| Compound | Space group | System | Method | Remark | Result |
|---|---|---|---|---|---|
| K2MgC2O6 | #166 | - | PET-OMAD-S+D3(BJ) (machine-learned potential) | - | volume 11.6 Å3/atom |
| dititanium nitride | #164 | - | r2SCAN meta-GGA | - | minimum optical phonon frequency ω_min at the Γ point (imaginary modes negative) 197.0 cm-1 |
| BaMgPH | #186 | -2% (0001) biaxial strain | DFT (PBEsol) | - | εs 12.9 |
| CsRb4Cl5 | Immm | - | DFT (PBEsol) | - | volume 36.3 Å3/atom |
| Cs3KLi4O4 | #1 | - | r2SCAN meta-GGA | without LO-TO splitting | maximum zone-center phonon frequency (no LO-TO splitting) 831 cm-1 |
| SnSi3O8 | Cmmm | on the lattice of GeSi3O8 | HSE06+BSE | - | n(589 nm) with excitonic effects 1.804 |
| CaPd2PAs | #107 | - | DFT (PBEsol) | - | basal-plane ρλ 16.20 10⁻¹⁶ Ω m²; ρλ figure of merit for c-axis transport 9.920 10⁻¹⁶ Ω m²; Poisson's ratio (Voigt–Reuss–Hill average) 0.340; polycrystalline longitudinal elastic wave velocity vl 4.914 km/s; polycrystalline transverse sound velocity 2.417 km/s; Debye temperature from elastic constants 312.1 K |
| MgHg2Te3 | #44 | - | r2SCAN meta-GGA | - | hole conductivity effective mass (directional harmonic mean) 0.162 m_e |
| Al3GaP2As2 | Pmm2 | - | PET-OMAD-S (machine-learned potential) | - | E_form -0.46 eV atom⁻¹ |
| MgSb4O8 | P-1 | on the lattice of MgBi4O8 | HSE06 hybrid DFT | - | theoretical band gap 2.54 eV |
| Hf5Pt3 | #115 | - | HSE06 hybrid DFT | - | DOS within ~0.2 eV of EF 0.526 states/eV per atom |
| Heusler FeCo2Sn | - | - | DFT (PBEsol) | without LO-TO splitting | maximum zone-center phonon frequency (no LO-TO splitting) 237 cm-1 |